- reaction MoO2Br2(g) + 3 SiHCl3(g) + 5 H2(g) → MoSi2(s) + SiBr2(g) + 9 HCl(g) + 2 H2O(g): r2SCAN+rVV10//rev-vdW-DF2 (remark: this method missed its lab check, putting depositions too far uphill) reaction energy from total electronic energies 6.29 eV, reaction free energy at 200 °C with each gas at 1 bar 4.40 eV, reaction free energy at 300 °C with each gas at 1 bar 3.94 eV, reaction free energy at 400 °C with each gas at 1 bar 3.50 eV
- net deposition reaction 5 Ti(N(CH3)2)4(gas) + 9 SiH2Cl2(gas) = Ti5Si3(solid) + 6 SiHCl3(gas) + 20 CH3NCH2(gas) + 16 H2(gas): r2SCAN+rVV10//rev-vdW-DF2 (remark: this method missed its lab check, putting depositions too far uphill) reaction energy from total electronic energies 28.97 eV, reaction free energy at 200 °C with each gas at 1 bar 7.45 eV, reaction free energy at 300 °C with each gas at 1 bar 3.72 eV, reaction free energy at 400 °C with each gas at 1 bar -0.05 eV
- the reaction CoH(PF3)4(g) + 2/3 Si3H8(g) → CoSi2(s) + 4 PF3(g) + 19/6 H2(g): rev-vdW-DF2 (remark: this method missed its lab check, putting depositions too far uphill) reaction energy from total electronic energies 0.19 eV, reaction free energy at 200 °C with each gas at 1 bar -3.68 eV, reaction free energy at 300 °C with each gas at 1 bar -4.40 eV, reaction free energy at 400 °C with each gas at 1 bar -5.12 eV
- reaction Ni(acac)2(g) + 1/3 Si3H8(g) → NiSi(s) + 2 Hacac(g) + 1/3 H2(g), Hacac: acetylacetone (enol), acac: acetylacetonate: r2SCAN+rVV10//rev-vdW-DF2 (remark: this method missed its lab check, putting depositions too far uphill) reaction energy from total electronic energies -1.58 eV, reaction free energy at 200 °C with each gas at 1 bar -2.22 eV, reaction free energy at 300 °C with each gas at 1 bar -2.36 eV, reaction free energy at 400 °C with each gas at 1 bar -2.50 eV
- reaction Ni(EtCp)2(g) + H2(g) + 2 SiH4(g) → NiSi2(s) + 7 C2H4(g): RPBE//rev-vdW-DF2 (remark: this method missed its lab check, putting depositions too far uphill) reaction energy from total electronic energies -0.98 eV, reaction free energy at 200 °C with each gas at 1 bar -3.09 eV, reaction free energy at 300 °C with each gas at 1 bar -3.61 eV, reaction free energy at 400 °C with each gas at 1 bar -4.12 eV
- the reaction MoBr4(g) + 1/2 N2H4(g) → MoN(s) + 2 Br2(g) + H2(g): optB88-vdW//rev-vdW-DF2 (remark: this method missed its lab check, putting depositions too far uphill) reaction energy from total electronic energies 1.49 eV, reaction free energy at 200 °C with each gas at 1 bar 0.61 eV, reaction free energy at 300 °C with each gas at 1 bar 0.48 eV, reaction free energy at 400 °C with each gas at 1 bar 0.35 eV
- the reaction 2 HfSi(s) + Si2H6(g) → 2 HfSi2(s) + 3 H2(g): r2SCAN+rVV10//rev-vdW-DF2 (remark: not checked against measurements) reaction energy from total electronic energies -0.49 eV, reaction free energy at 200 °C with each gas at 1 bar -1.50 eV, reaction free energy at 300 °C with each gas at 1 bar -1.69 eV, reaction free energy at 400 °C with each gas at 1 bar -1.88 eV
- reaction Ru(C6H6)(chd)(g) + 17/2 CH3OH(g) → Ru(s) + 17/2 CO(g) + 12 CH4(g), chd: 1,3-cyclohexadiene: RPBE//rev-vdW-DF2 (remark: this method missed its lab check, putting depositions too far uphill) reaction energy from total electronic energies -3.17 eV, reaction free energy at 200 °C with each gas at 1 bar -11.80 eV, reaction free energy at 300 °C with each gas at 1 bar -13.34 eV, reaction free energy at 400 °C with each gas at 1 bar -14.86 eV
- reaction 3/2 [RhCl(CO)2]2(g) + 11/4 Si2H6(g) → Rh3Si4(s) + 3/2 SiCl2(g) + 6 CO(g) + 33/4 H2(g): rev-vdW-DF2 (remark: this method missed its lab check, putting depositions too far uphill) reaction energy from total electronic energies -1.26 eV
- reaction Co(Me-amd)2(g) + 4 H2O2(g) → Co(s) + 4 CO2(g) + 4 HCN(g) + 11 H2(g), Me-amd: N,N'-dimethylacetamidinate: RPBE//rev-vdW-DF2 (remark: this method missed its lab check, putting depositions too far uphill) reaction energy from total electronic energies -5.34 eV, reaction free energy at 200 °C with each gas at 1 bar -16.20 eV, reaction free energy at 300 °C with each gas at 1 bar -17.95 eV, reaction free energy at 400 °C with each gas at 1 bar -19.71 eV
- reaction Ni(acac)2(g) + SiH(CH3)3(g) → Ni(s) + SiH3OC(CH3)(CHC(CH3)(O))(g) + 7/2 C2H4(g) + CO2(g), acac: acetylacetonate: rev-vdW-DF2 (remark: this method missed its lab check, putting depositions too far uphill) reaction energy from total electronic energies 3.54 eV, reaction free energy at 200 °C with each gas at 1 bar 0.63 eV, reaction free energy at 300 °C with each gas at 1 bar 0.10 eV, reaction free energy at 400 °C with each gas at 1 bar -0.43 eV
- reaction Ni(iPr-amd)2(g) + AlH(CH3)2(g) → NiAl(s) + HiPr-amd(g) + CH3CHCH2(g) + CH3CCH(g) + CH3CN(g) + HCN(g) + 5/2 H2(g) + CH4(g), HiPr-amd: N,N'-diisopropylacetamidine, iPr-amd: N,N'-diisopropylacetamidinate: r2SCAN+rVV10//rev-vdW-DF2 (remark: this method missed its lab check, putting depositions too far uphill) reaction energy from total electronic energies 3.36 eV, reaction free energy at 200 °C with each gas at 1 bar -1.92 eV, reaction free energy at 300 °C with each gas at 1 bar -2.87 eV, reaction free energy at 400 °C with each gas at 1 bar -3.82 eV